Calculated properties

We ran MS2 on orthorhombic ordered Hf0.5Zr0.5SnS4 [C222, No. 21] (remark: doubtful: it includes the strain energy of another functional's geometry) and found that its energy of mixing ΔE_mix (reference states: ZrSnS4 and HfSnS4, both in space group I-4m2) is 0.083 meV per atom.